Task: estimate the PBE result for orthorhombic Au₃InGa₂Sb₂ in #25.
Answer: formation enthalpy -0.06 eV/atom

Q: What does r2SCAN give for orthorhombic AuCuSb in #25 (remark: doubtful: it includes the strain energy of another functional's geometry)?
A: The formation enthalpy is 0.08 eV/atom.